First-principles data

crystal	space group	case	theory	remark	result
free-standing (111) slab of polar orthorhombic (Pca21) Hf$_{0.5}$Zr$_{0.5}$O$_2$ with 6 cation layers	-	polar axis c, Hf and Zr in alternate planes, 1×2 cell, with 2 × (OH⁻ added on the positive face and H⁺ added on the negative face), doped with 2 La for Hf and 1 O vacancy per 91 Å² cell, dopants in the outermost cation layer at the polarization's positive face	LDA on r2SCAN+rVV10 geometries	not checked against measurements; includes a lasting rearrangement of the host	solution energy (taking up hexagonal La2O3 and giving off monoclinic HfO2) -1.701 eV per La
B-tantala	C2/c	copper in an interstitial position, with the pure elements as reservoirs	hybrid DFT (HSE06)	a lower state may be missing; not checked against measurements	formation energy with Fermi level in mid gap 0.06 eV
bare Ru(0001) slab	-	C atom (bonded to O and Cr; one of 3 alike) of intact adsorbed Cr(CO)6, coverage 0.99 per nm²	r2SCAN ΔSCF on r2SCAN+rVV10 geometries	its lab check passed, but had no case like this; at best metastable, as a reacted form is lower	core-level C 1s binding energy (from the Fermi level, calibrated to one measured line) 286.09 eV
amorphous In-Ga oxide (In:Ga = 3:1)	-	O atom (bonded to 4 In; 3.13 Å from the defect) at an O vacancy holding two H (charge 0; as two H on metals; the missing O was bonded to 3 In and 1 Ga; nearest metals In at 2.1 Å, Ga at 2.2 Å, In at 2.3 Å, In at 2.4 Å and In at 3.3 Å)	HSE06 on r2SCAN geometries	such values missed their lab check; a learned potential made the glass	quadrupole coupling C_Q of ¹⁷O -1.94 MHz
β-Si$_3$N$_4$(0001) surface terminated with 6.0 NH$_2$ and 6.0 NH per nm²	-	band of the Si-N stretch of NH2 bonded to Hf and Si (one mode per cell) at the reacting site after the step N-H* + Hf(NEtMe)4 → N-Hf(NEtMe)3* + HNEtMe, 1.5 nm² cell	DFT-PBEsol	not checked against measurements; the product may have lower forms	infrared intensity (per cell, field normal to the surface) 58 km/mol
the intermediate in the aqueous cleavage of the Sc-N bond of ScCl2(H2O)-NHSc(OH)2(H2O) (a cluster model of ScN) by H3PO4	-	3 further explicit waters, etchant at 1 mol/L, a path on which the metal first binds the new group; at this point: with the bond whole and a new group other than water on the metal	ωB97M-V/SMD//B3LYP-D4	-	Sc-N Wiberg bond order (bond to the leaving group) 0.42; intrinsic atomic orbital charge on the central Sc 1.15 e; intrinsic atomic orbital charge on the leaving N -0.99 e
bare molybdenum (110) substrate	-	band of the rock of CH3 bonded to three Mo (the higher in wavenumber of 2 such; one mode per cell) at the reacting site after the step AlMe2(OiPr) → AlMe(OiPr)* + Me*, 1.1 nm² cell	r2SCAN+rVV10	such values missed their lab check in r2SCAN+rVV10; the product may have lower forms	harmonic wavenumber 599 cm-1; harmonic wavenumber with D in place of H 448 cm-1
O3 adsorbed on GaN(0001), with H on three in four of the top Ga atoms	-	coverage 0.95 per nm², intact	r2SCAN+rVV10	the gap nearly closes, so it's sensitive to the cell and method; the slab has an unscreened polarization field; at best metastable, as a reacted form is lower in r2SCAN+rVV10; a bond of the surface opens	deformation energy of the surface 0.83 eV; deformation energy of the adsorbate 0.38 eV; interaction energy of the deformed adsorbate and surface -2.79 eV; nonlocal dispersion term of the adsorption energy -0.23 eV; zero-point energy change on adsorption 0.03 eV; highest harmonic wavenumber of the adsorbate 1042 cm-1
interstitial Fe atom near the interface of a Si$_4$O$_5$N$_2$ layer on Si(001)	-	0.2 Å into the Si from interface 2, bonded to 1 N + 4 Si at charge +2, bonded to 1 N + 5 Si at charge -1	hybrid DFT (HSE06)	one site in one model; one charge is only metastable; includes a wider rearrangement of the stack; not converged with the cell's size; includes rebonding	vertical level above valence band of Si (charge +2 to +1) 0.66 eV; relaxation energy after the vertical transition (charge +2 to +1) 1.69 eV; mass-weighted displacement ΔQ between the charge states (+2/+1) 20.2 amu^½ Å
Al(N(CH3)2)2Cl adsorbed on Al/Cu-terminated η2-CuAl(001) (axes b < c < a)	-	-	optB88-vdW//rev-vdW-DF2	the same calculation in rev-vdW-DF2 missed its lab check	adsorption energy (negative if bound) -3.40 eV; formation energy (against Al(s), CH4(g), NH3(g), HCl(g) and H2(g)) -1.54 eV
non-crystalline In-Zn oxide of metal composition In:Zn = 5:1	-	O atom (neighbours In at 2.17 Å (which has 6 O), In at 2.17 Å (6 O), In at 2.24 Å (6 O), In at 2.30 Å (5 O); 2.86 Å from the defect) at an O vacancy with one H 2.1 Å away (charge -1; as H on metal; the missing O was bonded to 3 In; the metals nearest to the vacant site are In at 1.7 Å, In at 1.8 Å, In at 2.2 Å, In at 3.6 Å and In at 3.9 Å)	LAK ΔSCF on r2SCAN geometries	not checked against measurements; a learned potential made the glass; the structure isn't a minimum in HSE06; metals trap two of the electrons, and in HSE06 such forms are almost never as stable as charge +1; without the cell's charged background, about 0.2 eV higher per unit of positive charge	core-level O 1s binding-energy shift (relative to its element's mean in the defect-free film) -0.17 eV
reaction chd* → cyclo[CH2CHCHCHCHCH]* + H* on Ir(111) precovered with 1.9 (MeCp) per nm²	-	1.61 nm² cell, chd: 1,3-cyclohexadiene	harmonic transition-state theory on optB88-vdW//rev-vdW-DF2	the same calculation in rev-vdW-DF2 missed its lab check on clean surfaces' barriers; any barrier to entering the layer is left out; may be too fast, as any rise to the separated fragments isn't counted	log10 of the reaction probability per collision from the gas (300 °C, if the layer doesn't block it) 0.0
non-crystalline In–Ga–Zn oxide with [In]:[Ga]:[Zn] = 4:1:1	-	O atom (bonded to 2 Ga and 1 Zn; 2.48 Å from the defect) at an O vacancy with one H 4.2 Å away (charge -1; as H on metal; the missing O was bonded to 1 In and 2 Ga; the metals nearest to the vacant site are Zn at 1.7 Å, In at 1.8 Å, In at 2.3 Å, In at 2.4 Å and Ga at 3.5 Å)	DFT (r2SCAN)	such values missed their lab check; a learned potential made the glass; metals trap two of the electrons, and in HSE06 such forms are almost never as stable as charge +1	quadrupole coupling C_Q of ¹⁷O 5.49 MHz; field-gradient asymmetry η 0.36
(100) silicon with a 2×1 dimer reconstruction and every dimer atom singly F-terminated	-	etch step F2(g) → F (on a further Si) + F (on the site's neighbour Si), with the surface's P-Si and Si-Si parted (the first reaction of F2 near the Si-Si back bond of (*Si)2(*SiF)SiF; doped with P; P in place of a subsurface Si, two bonds from the site), 1.18 nm² cell	r2SCAN+rVV10	for very heavy doping, and the dopant's effect is uncertain by about 0.1 eV	change in the cell's outward dipole (with the products adsorbed, from the surface before the step) -0.11 e Å
SiH3N(CH3)2 adsorbed on Si-terminated CoSi2(111) precovered with 2.7 Me-amd per nm²	-	1.49 nm² cell, Me-amd: N,N'-dimethylacetamidinate	rev-vdW-DF2	this method missed its lab check on clean surfaces; an adsorbed state may be short-lived; the layer has a lower arrangement that the search missed; the clean surface's cell may differ in width; it binds differently on the clean surface	change in adsorption energy from the clean surface (positive if weaker) 0.59 eV
amorphous Ga$_2$O$_3$ (a-Ga$_2$O$_3$)	-	Ga atom (bonded to 4 O; 2.85 Å from the defect) at an O vacancy holding one H (charge -1; as H on metal; the missing O was bonded to 3 Ga; nearest metals Ga at 1.4 Å, Ga at 1.5 Å, Ga at 2.6 Å, Ga at 2.8 Å and Ga at 3.4 Å)	LAK on r2SCAN geometries	such values missed their lab check; a learned potential made the glass; the structure isn't a minimum in HSE06; metals trap two of the electrons; the sign means little, as η is near 1	quadrupole coupling C_Q of ⁷¹Ga -11.2 MHz
H-terminated InN(0001) apart from the reaction site	-	reaction InCH3(g) + NH2* → NH(InH(CH3))* (insertion in a surface bond) at a surface In atom, H on three top atoms in four, a neighbouring In bears H, 1.30 nm² cell	rev-vdW-DF2//r2SCAN+rVV10	not checked against measurements; a higher saddle may lie on the way; the path was followed in a higher electronic state; the surface rearranged as it relaxed	activation barrier (from the adsorbed state) 2.15 eV; transition-state energy (relative to the separated reactants) -0.08 eV; reverse barrier 0.57 eV
alpha-Al2O3	R-3c	Zr on Al's site next to Zr on Al's site, charge +1, spin 1/2, about D3 symmetry, nucleus: Al with 6 O at 1.84 to 1.97 Å, 3.27 Å from the atom with the most spin, mean of 6 alike	DD-PBE0 on HSE06 geometries	the isotropic part lacks core polarization	isotropic ²⁷Al hyperfine coupling a 0.69 MHz; axial ²⁷Al hyperfine coupling b (A∥ = a + 2b) 0.30 MHz
vapor-phase conversion of Ti(CH$_3$)Cl$_3$ to Ti(N(CH$_3$)$_2$)(CH$_3$)Cl$_2$ by ligand exchange with SiH$_3$N(CH$_3$)$_2$ (byproduct SiH$_3$Cl)	-	-	CCSD(T)//ωB97X-D3(BJ)	not checked against measurements	reaction enthalpy at 298 K 0.3 kJ/mol
cation-codoped polar orthorhombic HfO$_2$ containing Sr (3.12% of cation sites) and Mo (3.12% of cation sites)	-	stress-free, one quasi-random Hf30SrMoO64 cell, uniform polarization reversal with the polar and spacer layers swapping roles	DFT-PBEsol	not checked against measurements; another path to the same state is lower	switching barrier 67.8 meV per formula unit
rhombohedral LAO	R$\bar{3}$c	magnesium replacing aluminum, net spin 1 μB at charge 0 and 0 μB at charge -1	DD-r2SCAN	such barriers missed their lab check, and real ones can be far lower	classical capture barrier from the configuration-coordinate curves (electron capture at charge 0) 1.86 eV
α-cristobalite SiO$_2$(101) surface with 4.9 single silanol groups per nm²	-	band of the O-H stretch of OH bonded to Hf and O (one mode per cell) at the reacting site after the step O-HfCl3* + H2O2 → O-HfCl2(OOH)* + HCl (earlier: HfCl4 binds at O-H and loses Cl as HCl), 1.6 nm² cell	r2SCAN+rVV10	the product may have lower forms	mean length of the stretching bonds 0.973 Å; Cartesian force constant between the bond's two atoms (along the bond) 46.4 eV/Å²
zinc-blende ZnS	F-43m	P on Zn's site	DFT (r2SCAN)	-	Bader charge of the P atom (defect charge +3) 1.40 e; Bader charge of the P atom (defect charge +1) 0.77 e; Bader charge of the P atom (defect charge 0) 0.50 e; Bader charge of the P atom (defect charge -1) 0.20 e; Bader charge of the P atom (defect charge -2) -0.14 e
amorphous Ga-Zn oxide (Ga:Zn = 5:1)	-	Ga atom (bonded to 4 O and 1 H; to 4 O without the defect; 1.76 Å from the defect) at an O vacancy with one H 4.0 Å away (charge +1; as H on metal; the missing O was bonded to 3 Ga; the metals nearest to the vacant site are Ga at 1.7 Å, Ga at 2.1 Å, Ga at 2.4 Å, Ga at 3.0 Å and Ga at 3.4 Å)	LAK on r2SCAN geometries	such values missed their lab check; a learned potential made the glass; includes a lasting rearrangement of the glass	quadrupole coupling C_Q of ⁷¹Ga 21.9 MHz
amorphous In-Ga-Zn oxide (In:Ga:Zn = 1:3:6)	-	O atom (bonded to 2 Ga and 1 Zn; 1.89 Å from the defect) at interstitial H (charge -1; as a hydroxyl; nearest metals Zn at 2.4 Å, Ga at 2.4 Å, Ga at 2.6 Å, Ga at 2.8 Å and Zn at 3.1 Å)	DFT (r2SCAN)	not checked against measurements; a learned potential made the glass; metals trap two of the electrons, and in HSE06 such forms are almost never as stable as charge +1; without the cell's charged background, about 0.2 eV higher per unit of positive charge; with the core hole its sign may differ	initial-state O 1s binding-energy shift (relative to its element's mean in the defect-free film) 0.28 eV; initial-state O 1s binding-energy shift (relative to the same atom without the defect) -0.23 eV
ScCl$_3$ adsorbate on the Al$_3$Sc(111) slab with mixed Al–Sc termination and a pre-existing adlayer of 8.6 CH$_3$ units per nm²	-	1.16 nm² cell	rev-vdW-DF2	the layer rearranges into a higher form than its reference, and a lower one may exist	net Bader charge on the adsorbate -0.23 e; work function change on adsorption 1.90 eV; highest harmonic wavenumber of the adsorbate 402 cm-1
4H-SiC with a nitrided SiO$_2$ dielectric on its polar faces	-	interstitial H (charge -1; 0.2 Å into the amorphous SiO2 from the interface at the C face (000-1) of 4H-SiC; nearest its centre are H at 0.0 Å, C at 1.1 Å and O at 2.2 Å) in a stack	PBEsol on HSE06 geometries	atoms' shifts narrowly missed their lab check; one small model of the interface; atoms move off their sites	initial-state Si 2p binding-energy shift caused by the defect (one atom 3.4 Å from the defect's centre) -0.37 eV; initial-state Si 2p binding-energy shift caused by the defect (one atom 3.5 Å from the defect's centre) -0.28 eV; initial-state O 1s binding-energy shift caused by the defect (one atom 3.5 Å from the defect's centre) -0.33 eV
NiCp(NO) adsorbed on Ni-terminated δ-Ni2Si(100) (axes b < a < c) precovered with 7.6 H per nm²	-	1.05 nm² cell	rev-vdW-DF2	this method missed its lab check on clean surfaces; the layer rearranges into a higher form than its reference, and a lower one may exist; an adsorbate's ring lies on the surface, and has nearly left its metal	change in adsorption energy from the clean surface (positive if weaker) 0.58 eV
Ge(100)-(2×1):SH,H (one SH and one H per dimer, same-side SH ordering along the row)	-	recoil ejection of GeH from the surface, kick along the outward normal to the group GeH as a whole, which has 3 Ge-Ge bonds to the surface and whose Ge lies 2.34 Å below the highest atom, 1.28 nm² cell at 0 K, one trajectory after a recoil of 7.901 eV	r2SCAN molecular dynamics	-	magnetic moment within the GeH's atomic spheres (at 13.06 fs) 0.00 μB; magnetic moment within the GeH's atomic spheres (at 23.64 fs) 0.00 μB; magnetic moment within the GeH's atomic spheres (at 39.04 fs) 0.29 μB; magnetic moment within the GeH's atomic spheres (at 56.64 fs) 0.25 μB; magnetic moment within the GeH's atomic spheres (at 77.33 fs) 0.11 μB; magnetic moment within the GeH's atomic spheres (at 99.96 fs) 0.20 μB
TiSi	Pnma	interstitial O next to a vacancy of Ti	DFT (r2SCAN)	-	relaxation volume (192-site supercell) 2.0 Å³; distance from the defect atom to the nearest Si atom 1.76 Å; distance from the O defect atom to the center of the vacant site 1.65 Å; Bader charge of the O defect atom -1.49 e
polar orthorhombic (Pca21) Hf0.5Zr0.5O2 with Lu on 6.25% of the cation sites and compensating vacancies on 1.56% of the O sites	-	(001) film at 0% biaxial strain, one quasi-random Hf15Zr15Lu2O63 cell, uniform polarization reversal with oxygen crossing the cation planes, through Pbcm	DFT-PBEsol	the same calculation in r2SCAN+rVV10 missed its lab check; real films switch at far lower fields	intrinsic coercive field from the path's steepest slope (forward) 17.6 MV/cm; intrinsic coercive field from the path's steepest slope (backward) 17.0 MV/cm
palladium silicide	P$\bar{6}$2m	dissolved Sc, rich limits set by the pure elements or spontaneous vacancies, ignoring other compounds	DFT (r2SCAN)	this method missed its lab check	equilibrium activation energy of diffusion by Pd vacancies, from its most stable site (Pd-rich) 4.26 eV; equilibrium activation energy of diffusion by Pd vacancies, from its most stable site (Si-rich) 1.63 eV